1. Mo4S3Se4Te (space group P3m1), neutral missing Mo atom (V_Mo) (site 2 of 4), 48-atom cell: HSE06 (remark: doubtful: the step to a band edge, which was taken from another method's bands, may not hold here) computed occupied-unoccupied gap 0.000 eV
2. Ni2HfTiO6 (space group R3), Cr substituting for Ni (site 2 of 2), 1 in 8: PBE energy of substitution -2.09 eV
3. LaAlTe3 (space group I-4m2), (100) surface, 6.6 Å film: PBE+D3(BJ) (remark: doubtful: it includes the strain energy of another functional's geometry) surface energy 0.66 J/m2
4. WCoSi4 (space group P4/mmm), Ni incorporated on the Co sublattice (Ni_Co), 1 in 4: SevenNet-0 (machine-learned potential) energy of substitution 0.29 eV
5. (100) ordered Cd0.2Hg0.8S surface (space group Imm2), 6.2 Å film: PBEsol VBM depth below vacuum 5.58 eV
6. distrontium germanide (Sr2Ge) (space group Pnma), (010) face, 5.1 Å film: revPBE+D3 VBM depth below vacuum 0.25 eV
7. (110) NaCl-type scandium monosulfide surface, 3.6 Å film: r2SCAN density of states within about 0.2 eV of the Fermi energy 0.920 states/eV per atom
8. (100) MnPBr surface (space group Pca21), 8.8 Å film: PBE (remark: not the ground state) surface energy -0.32 J/m2
9. (010) Zr3CN2 surface (space group Immm), 4.6 Å film: LDA (remark: doubtful: it includes the strain energy of another functional's geometry) surface energy 2.02 J/m2
10. sphalerite (zinc sulfide), neutral missing Zn atom (V_Zn), 32-atom cell, S-rich: LDA formation enthalpy 2.29 eV
11. NaZnAs (space group P4/nmm), Pb substituting for Zn, 1 in 8: PBE (remark: doubtful) total spin moment m_s of the cell 0.148 μ_B, maximum local spin moment 0.021 μ_B
12. germanium nitride (Ge3N4) (space group I-43d), neutral missing Ge atom (V_Ge), 28-atom cell, Ge-rich: MACE-MPA-0+D3(BJ) (machine-learned potential) formation enthalpy 8.19 eV
13. hexagonal La2O3 (space group P-3m1), Cl substituting for O (4-fold site), 1 in 18: PBEsol energy of substitution 4.57 eV
14. Ga4AlAs5 (space group I-4), (100) surface, 18.0 Å film: HSE06@PBE electron affinity χ 3.79 eV
15. (100) Ag3Sn surface (space group Pmmn), 9.5 Å film: r²SCAN+D3(BJ) workfunction 4.53 eV
16. Sb2STe2 (space group R3m), neutral missing Te atom (V_Te) (3-fold site), 35-atom cell: r²SCAN+D3(BJ) computed occupied-unoccupied gap 0.148 eV